Relaxed structures from a DFT study of Al(C2H5)3 adsorbed on Al-terminated θ-CuAl2(001) precovered with 6.2 C2H5 per nm²

They can include metastable forms and reference structures, such as a clean host or a free molecule. Learned potentials proposed many of the starting structures, and made any amorphous part.

A slab (Al64C18Cu24H45), relaxed in rev-vdW-DF2 with the first 48 atoms held:
151
Lattice="12.0884 0 0 0 12.0884 0 0 0 25" pbc="T T F"
Al 3.979 0.957 6
Al 10.023 0.957 6
Al 0.957 2.065 6
Al 7.001 2.065 6
Al 5.088 3.979 6
Al 11.132 3.979 6
Al 2.065 5.088 6
Al 8.11 5.088 6
Al 3.979 7.001 6
Al 10.023 7.001 6
Al 0.957 8.11 6
Al 7.001 8.11 6
Al 5.088 10.023 6
Al 11.132 10.023 6
Al 2.065 11.132 6
Al 8.11 11.132 6
Cu 0 0 7.218
Cu 6.044 0 7.218
Cu 3.022 3.022 7.218
Cu 9.066 3.022 7.218
Cu 0 6.044 7.218
Cu 6.044 6.044 7.218
Cu 3.022 9.066 7.218
Cu 9.066 9.066 7.218
Al 2.065 0.957 8.435
Al 8.11 0.957 8.435
Al 5.088 2.065 8.435
Al 11.132 2.065 8.435
Al 0.957 3.979 8.435
Al 7.001 3.979 8.435
Al 3.979 5.088 8.435
Al 10.023 5.088 8.435
Al 2.065 7.001 8.435
Al 8.11 7.001 8.435
Al 5.088 8.11 8.435
Al 11.132 8.11 8.435
Al 0.957 10.023 8.435
Al 7.001 10.023 8.435
Al 3.979 11.132 8.435
Al 10.023 11.132 8.435
Cu 0 0 9.653
Cu 6.044 0 9.653
Cu 3.022 3.022 9.653
Cu 9.066 3.022 9.653
Cu 0 6.044 9.653
Cu 6.044 6.044 9.653
Cu 3.022 9.066 9.653
Cu 9.066 9.066 9.653
Al 6.923 8.152 10.72
Al 3.985 0.934 10.798
Al 0.88 2.091 10.778
Al 5.128 3.893 10.751
Al 2.053 5.132 10.845
Al 8.143 5.079 10.805
Al 10.04 7.023 10.803
Al 2.047 11.062 10.825
Al 8.121 11.181 10.758
Al 10.076 1.007 10.871
Al 7.053 1.987 10.884
Al 11.063 4.023 10.855
Al 3.983 7.032 10.878
Al 11.179 9.966 10.86
Al 5.002 10.068 10.885
Al 0.991 8.079 11.03
Cu 3.003 2.986 12.086
Cu 6.035 6.001 12.068
Cu 9.044 9.078 12.067
Cu 0.01 12.038 12.135
Cu 5.991 0.017 12.196
Cu 9.069 2.992 12.2
Cu 12.024 6.063 12.192
Cu 3.045 9.011 12.277
Al 2.289 0.804 12.941
Al 6.831 9.796 12.924
Al 0.765 3.776 12.967
Al 6.808 3.8 12.989
Al 3.913 5.091 12.978
Al 8.107 6.861 12.963
Al 9.773 11.309 12.952
Al 10.153 4.854 13.528
Al 1.963 6.91 13.515
Al 10.586 7.694 13.505
Al 7.837 1.122 13.607
Al 11.004 1.875 13.583
Al 4.843 1.987 13.586
Al 4.941 7.743 13.573
Al 1.4 10.475 13.565
Al 4.233 10.904 13.678
H 0.296 0.737 15.212
H 10.85 9.569 15.191
C 10.489 8.536 15.336
H 8.347 9.023 15.308
C 11.374 1.133 15.428
H 2.179 2.449 15.363
H 0.924 8.896 15.42
H 10.745 0.233 15.524
C 4.345 2.17 15.542
H 0.776 4.592 15.485
C 10.053 4.854 15.54
H 5.846 5.368 15.488
C 1.641 6.598 15.495
C 1.388 9.886 15.476
H 5.832 10.085 15.49
C 5.056 10.87 15.54
H 5.623 11.813 15.466
C 7.96 1.285 15.619
H 2.547 4.596 15.566
C 5.21 7.468 15.558
H 2.463 9.671 15.608
H 8.809 1.982 15.719
H 8.054 5.735 15.686
H 2.663 0.806 15.802
H 4.585 3.228 15.755
H 8.062 3.974 15.804
H 0.683 7.04 15.799
H 6.184 7.949 15.763
H 10.594 3.986 15.935
C 1.645 5.129 15.906
H 10.609 5.742 15.892
H 8.934 11.418 15.879
H 7.091 1.816 16.038
C 2.908 1.869 15.954
H 2.423 7.152 16.041
H 11.196 8.064 16.035
C 9.1 8.568 15.977
C 8.624 4.879 16.081
H 4.209 5.61 16.117
C 5.219 6.039 16.099
H 4.462 8.073 16.095
H 5.043 1.581 16.158
H 8.746 7.562 16.238
C 8.254 0.011 16.418
H 7.342 11.524 16.625
H 0.001 2.738 16.742
C 0.857 10.613 16.709
H 11.856 10.755 16.672
C 11.416 1.868 16.765
H 1.307 11.605 16.844
H 9.102 9.166 16.905
C 4.383 10.802 16.911
H 2.713 2.102 17.017
H 1.588 5 17.002
H 3.619 11.576 17.049
H 10.423 2.221 17.084
H 5.611 5.989 17.13
H 3.901 9.831 17.098
H 8.593 4.953 17.183
H 8.727 0.24 17.389
H 11.785 1.199 17.563
H 1.078 10.029 17.619
H 5.131 10.94 17.712

A slab (Al64C18Cu24H45), relaxed in rev-vdW-DF2 with the first 48 atoms held:
151
Lattice="12.0884 0 0 0 12.0884 0 0 0 25" pbc="T T F"
Al 3.979 0.957 6
Al 10.023 0.957 6
Al 0.957 2.065 6
Al 7.001 2.065 6
Al 5.088 3.979 6
Al 11.132 3.979 6
Al 2.065 5.088 6
Al 8.11 5.088 6
Al 3.979 7.001 6
Al 10.023 7.001 6
Al 0.957 8.11 6
Al 7.001 8.11 6
Al 5.088 10.023 6
Al 11.132 10.023 6
Al 2.065 11.132 6
Al 8.11 11.132 6
Cu 0 0 7.218
Cu 6.044 0 7.218
Cu 3.022 3.022 7.218
Cu 9.066 3.022 7.218
Cu 0 6.044 7.218
Cu 6.044 6.044 7.218
Cu 3.022 9.066 7.218
Cu 9.066 9.066 7.218
Al 2.065 0.957 8.435
Al 8.11 0.957 8.435
Al 5.088 2.065 8.435
Al 11.132 2.065 8.435
Al 0.957 3.979 8.435
Al 7.001 3.979 8.435
Al 3.979 5.088 8.435
Al 10.023 5.088 8.435
Al 2.065 7.001 8.435
Al 8.11 7.001 8.435
Al 5.088 8.11 8.435
Al 11.132 8.11 8.435
Al 0.957 10.023 8.435
Al 7.001 10.023 8.435
Al 3.979 11.132 8.435
Al 10.023 11.132 8.435
Cu 0 0 9.653
Cu 6.044 0 9.653
Cu 3.022 3.022 9.653
Cu 9.066 3.022 9.653
Cu 0 6.044 9.653
Cu 6.044 6.044 9.653
Cu 3.022 9.066 9.653
Cu 9.066 9.066 9.653
Al 0.897 2.083 10.736
Al 3.956 0.918 10.767
Al 5.108 3.937 10.845
Al 11.088 4.011 10.843
Al 8.077 5.022 10.83
Al 2.096 5.133 10.775
Al 10.007 6.943 10.776
Al 6.95 8.118 10.777
Al 11.158 10.007 10.818
Al 8.164 11.17 10.773
Al 10.085 1.009 10.872
Al 7.01 2.075 10.895
Al 4.033 7.064 10.912
Al 1.024 8.087 10.869
Al 5.052 10.052 10.855
Al 2.029 11.059 10.892
Cu 6.041 0.019 12.142
Cu 3 2.994 12.077
Cu 0.022 6.023 12.114
Cu 6.061 6.004 12.131
Cu 9.103 9.058 12.082
Cu 9.12 3.038 12.206
Cu 12.026 12.004 12.194
Cu 3.057 9.073 12.257
Al 6.914 9.835 12.948
Al 8.306 0.745 12.984
Al 2.109 0.785 12.954
Al 0.766 3.717 12.97
Al 3.8 5.192 12.957
Al 8.31 6.917 12.982
Al 11.325 8.252 12.973
Al 4.607 1.593 13.443
Al 7.448 4.441 13.547
Al 1.9 7.1 13.511
Al 10.264 4.995 13.577
Al 5.014 7.919 13.598
Al 1.142 10.12 13.642
Al 10.118 10.822 13.598
Al 4.298 10.861 13.588
Al 10.973 1.762 13.66
H 4.986 3.355 15.18
C 4.62 2.324 15.299
H 7.204 2.67 15.343
H 11.531 6.183 15.263
H 6.587 7.138 15.303
H 2.505 2.865 15.359
C 7.475 3.737 15.424
H 5.152 6.153 15.383
C 5.487 7.203 15.441
H 0.38 11.605 15.418
C 10.926 5.28 15.461
C 1.879 7.142 15.523
H 8.737 8.545 15.484
C 1.233 10.912 15.505
H 2.117 11.566 15.539
H 8.569 3.724 15.555
C 9.846 10.435 15.568
C 4.668 10.908 15.579
H 6.597 11.947 15.562
C 10.68 1.771 15.664
H 11.662 4.493 15.681
H 10.478 8.343 15.741
H 6.737 10.186 15.678
H 9.999 2.632 15.767
H 2.592 7.945 15.772
H 8.964 11.044 15.837
H 5.361 1.805 15.928
H 3.246 5.461 15.876
H 0.901 7.491 15.892
H 10.08 0.898 15.962
C 3.257 2.356 15.984
C 9.615 8.987 15.989
H 4.219 10.008 16.029
C 6.129 11.05 16.002
H 4.094 11.757 15.983
H 1.536 5.051 16.064
H 10.686 10.86 16.138
H 2.867 1.35 16.199
C 2.276 5.848 16.232
H 0.444 2.769 16.3
H 9.207 6.197 16.472
C 11.859 1.96 16.621
H 5.756 4.402 16.637
H 0.388 1.056 16.708
C 6.853 4.374 16.666
C 10.056 5.531 16.691
H 7.199 5.406 16.808
C 5.207 7.744 16.842
H 0.304 9.42 16.83
C 1.131 10.145 16.824
H 3.296 2.9 16.945
H 4.137 7.903 17.035
H 5.724 8.694 17.03
H 2.052 9.589 17.049
H 9.647 4.6 17.107
H 9.446 8.89 17.076
H 6.242 11.127 17.098
H 2.364 5.985 17.324
H 10.644 6.008 17.494
H 11.51 2.215 17.637
H 7.135 3.808 17.571
H 5.562 7.03 17.606
H 0.961 10.84 17.665

A slab (Al64C18Cu24H45), relaxed in rev-vdW-DF2 with the first 48 atoms held:
151
Lattice="12.0884 0 0 0 12.0884 0 0 0 25" pbc="T T F"
Al 3.979 0.957 6
Al 10.023 0.957 6
Al 0.957 2.065 6
Al 7.001 2.065 6
Al 5.088 3.979 6
Al 11.132 3.979 6
Al 2.065 5.088 6
Al 8.11 5.088 6
Al 3.979 7.001 6
Al 10.023 7.001 6
Al 0.957 8.11 6
Al 7.001 8.11 6
Al 5.088 10.023 6
Al 11.132 10.023 6
Al 2.065 11.132 6
Al 8.11 11.132 6
Cu 0 0 7.218
Cu 6.044 0 7.218
Cu 3.022 3.022 7.218
Cu 9.066 3.022 7.218
Cu 0 6.044 7.218
Cu 6.044 6.044 7.218
Cu 3.022 9.066 7.218
Cu 9.066 9.066 7.218
Al 2.065 0.957 8.435
Al 8.11 0.957 8.435
Al 5.088 2.065 8.435
Al 11.132 2.065 8.435
Al 0.957 3.979 8.435
Al 7.001 3.979 8.435
Al 3.979 5.088 8.435
Al 10.023 5.088 8.435
Al 2.065 7.001 8.435
Al 8.11 7.001 8.435
Al 5.088 8.11 8.435
Al 11.132 8.11 8.435
Al 0.957 10.023 8.435
Al 7.001 10.023 8.435
Al 3.979 11.132 8.435
Al 10.023 11.132 8.435
Cu 0 0 9.653
Cu 6.044 0 9.653
Cu 3.022 3.022 9.653
Cu 9.066 3.022 9.653
Cu 0 6.044 9.653
Cu 6.044 6.044 9.653
Cu 3.022 9.066 9.653
Cu 9.066 9.066 9.653
Al 6.93 8.143 10.726
Al 4.005 0.943 10.816
Al 10.061 0.986 10.843
Al 0.881 2.11 10.782
Al 5.129 3.884 10.776
Al 2.028 5.119 10.812
Al 8.13 5.069 10.789
Al 10.028 7.025 10.828
Al 2.066 11.089 10.79
Al 8.103 11.149 10.802
Al 7.061 1.97 10.898
Al 11.067 4.034 10.889
Al 3.966 7.016 10.86
Al 11.179 9.969 10.853
Al 5.016 10.057 10.864
Al 0.989 8.078 11.008
Cu 3.026 2.983 12.091
Cu 5.972 5.968 12.072
Cu 9.046 9.054 12.107
Cu 0.017 12.067 12.082
Cu 9.101 2.959 12.184
Cu 11.981 6.101 12.225
Cu 3.054 8.999 12.237
Cu 6.018 12.077 12.221
Al 2.257 0.829 12.94
Al 9.82 11.294 12.948
Al 0.821 3.844 13.011
Al 6.849 3.795 12.994
Al 3.788 5.138 12.973
Al 8.044 6.803 12.956
Al 6.796 9.736 12.975
Al 10.063 4.866 13.519
Al 1.456 10.453 13.463
Al 7.898 1.116 13.619
Al 4.88 1.93 13.564
Al 11.098 1.853 13.582
Al 1.907 6.994 13.555
Al 10.448 7.65 13.648
Al 4.924 7.735 13.596
Al 4.268 10.884 13.624
H 11.606 10.524 14.967
H 0.534 0.849 15.147
H 0.335 8.986 15.095
C 0.506 10.067 15.16
C 11.613 1.203 15.439
H 8.383 9.343 15.44
H 2.549 2.933 15.539
C 10.138 4.501 15.489
H 4.754 5.096 15.486
H 6.429 5.644 15.517
C 1.443 6.911 15.524
H 11.043 0.282 15.615
C 8.108 1.246 15.627
C 4.545 2.031 15.551
H 10.452 3.455 15.574
H 1.213 4.738 15.621
H 0.371 7.128 15.638
C 4.978 7.277 15.568
H 7.9 7.644 15.563
C 10.076 7.975 15.624
C 4.177 10.589 15.614
H 8.859 2.049 15.712
H 3.653 9.623 15.707
H 8.004 4.141 15.822
H 9.291 11.477 15.751
H 2.553 1.194 15.864
H 5.118 2.921 15.867
H 10.961 5.084 15.935
C 5.427 5.861 15.914
C 8.636 8.385 15.921
H 5.048 1.173 16.019
C 3.106 2.131 16.047
H 3.994 7.483 16.014
H 5.673 8 16.022
H 10.75 8.74 16.027
H 6.246 10.006 16.04
H 3.466 11.343 15.987
H 7.198 1.643 16.103
H 1.971 7.71 16.07
H 2.796 5.306 16.175
C 1.726 5.553 16.165
H 10.318 7.04 16.152
C 8.844 4.692 16.278
H 8.544 5.746 16.341
C 8.609 0.002 16.368
C 5.427 10.591 16.485
C 0.955 10.405 16.582
H 5.803 11.612 16.631
H 0.21 2.903 16.659
H 7.79 11.428 16.663
H 1.23 11.463 16.698
C 11.736 1.964 16.758
H 1.822 9.806 16.891
H 5.459 5.683 17.004
H 8.462 8.509 17.006
H 3.048 2.33 17.132
H 10.753 2.212 17.189
H 1.366 5.506 17.208
H 9.163 0.269 17.285
H 8.938 4.316 17.314
H 0.144 10.2 17.303
H 0.175 1.346 17.507
H 5.233 10.171 17.488

A slab (Al64C18Cu24H45), relaxed in rev-vdW-DF2 with the first 48 atoms held:
151
Lattice="12.0884 0 0 0 12.0884 0 0 0 25" pbc="T T F"
Al 3.979 0.957 6
Al 10.023 0.957 6
Al 0.957 2.065 6
Al 7.001 2.065 6
Al 5.088 3.979 6
Al 11.132 3.979 6
Al 2.065 5.088 6
Al 8.11 5.088 6
Al 3.979 7.001 6
Al 10.023 7.001 6
Al 0.957 8.11 6
Al 7.001 8.11 6
Al 5.088 10.023 6
Al 11.132 10.023 6
Al 2.065 11.132 6
Al 8.11 11.132 6
Cu 0 0 7.218
Cu 6.044 0 7.218
Cu 3.022 3.022 7.218
Cu 9.066 3.022 7.218
Cu 0 6.044 7.218
Cu 6.044 6.044 7.218
Cu 3.022 9.066 7.218
Cu 9.066 9.066 7.218
Al 2.065 0.957 8.435
Al 8.11 0.957 8.435
Al 5.088 2.065 8.435
Al 11.132 2.065 8.435
Al 0.957 3.979 8.435
Al 7.001 3.979 8.435
Al 3.979 5.088 8.435
Al 10.023 5.088 8.435
Al 2.065 7.001 8.435
Al 8.11 7.001 8.435
Al 5.088 8.11 8.435
Al 11.132 8.11 8.435
Al 0.957 10.023 8.435
Al 7.001 10.023 8.435
Al 3.979 11.132 8.435
Al 10.023 11.132 8.435
Cu 0 0 9.653
Cu 6.044 0 9.653
Cu 3.022 3.022 9.653
Cu 9.066 3.022 9.653
Cu 0 6.044 9.653
Cu 6.044 6.044 9.653
Cu 3.022 9.066 9.653
Cu 9.066 9.066 9.653
Al 3.96 0.921 10.769
Al 0.904 2.074 10.762
Al 5.11 3.932 10.845
Al 11.104 4.007 10.825
Al 8.086 5.021 10.817
Al 2.097 5.135 10.772
Al 10.01 6.946 10.752
Al 6.945 8.121 10.769
Al 11.154 10.014 10.825
Al 8.159 11.167 10.776
Al 10.087 1 10.867
Al 7.012 2.073 10.902
Al 4.033 7.066 10.908
Al 1.014 8.092 10.87
Al 5.047 10.055 10.855
Al 2.029 11.063 10.89
Cu 6.048 0.009 12.143
Cu 3.003 2.993 12.086
Cu 0.012 6.027 12.118
Cu 6.064 5.993 12.134
Cu 9.093 9.06 12.082
Cu 9.14 3.034 12.198
Cu 12.039 12.01 12.199
Cu 3.053 9.078 12.255
Al 8.352 6.887 12.937
Al 6.889 9.805 12.949
Al 8.307 0.742 12.986
Al 2.145 0.768 12.967
Al 0.797 3.744 12.982
Al 3.8 5.196 12.951
Al 11.304 8.245 12.976
Al 4.651 1.624 13.437
Al 7.499 4.432 13.535
Al 1.897 7.119 13.486
Al 10.961 1.761 13.634
Al 4.988 7.904 13.609
Al 1.131 10.112 13.639
Al 10.113 10.807 13.612
Al 4.292 10.875 13.591
Al 10.415 4.853 13.652
H 5.114 3.378 15.196
C 4.737 2.347 15.299
H 6.487 7.011 15.315
H 7.296 2.707 15.395
H 2.62 2.874 15.41
C 7.615 3.762 15.423
H 4.991 6.12 15.396
H 11.137 6.442 15.368
H 8.596 8.619 15.446
H 0.352 11.553 15.435
H 8.713 3.711 15.499
C 10.42 5.617 15.539
C 1.767 7.067 15.491
C 5.395 7.147 15.451
C 1.215 10.871 15.512
C 10.798 1.701 15.645
H 9.428 6.103 15.56
C 9.787 10.462 15.586
C 4.659 10.895 15.582
H 2.091 11.537 15.56
H 6.599 11.914 15.573
H 1.38 4.929 15.719
H 6.719 10.151 15.691
H 0.777 7.422 15.816
H 8.956 11.147 15.833
H 5.486 1.804 15.896
H 10.036 2.469 15.854
H 3.087 5.361 15.87
H 2.488 7.816 15.854
H 10.29 8.359 15.884
H 10.343 0.756 15.969
C 3.39 2.373 16.017
C 9.438 9.043 16.022
H 4.201 9.995 16.021
C 6.12 11.022 16.011
H 4.09 11.745 15.991
H 0.485 2.897 16.099
C 2.066 5.702 16.105
H 3.016 1.363 16.239
H 10.652 10.816 16.165
H 0.694 1.172 16.406
C 12.058 1.994 16.459
C 7.083 4.47 16.667
H 5.987 4.558 16.674
H 7.491 5.488 16.759
C 5.145 7.71 16.849
H 0.287 9.357 16.81
C 1.113 10.083 16.817
C 10.691 5.01 16.914
H 3.448 2.914 16.978
H 11.71 4.621 17.009
H 4.08 7.898 17.049
H 5.687 8.648 17.022
H 2.035 9.526 17.037
H 9.155 8.997 17.089
H 6.229 11.098 17.108
H 9.999 4.191 17.158
H 1.967 5.705 17.205
H 11.824 2.157 17.525
H 7.37 3.92 17.58
H 5.488 6.994 17.616
H 10.562 5.778 17.697
H 0.939 10.766 17.668
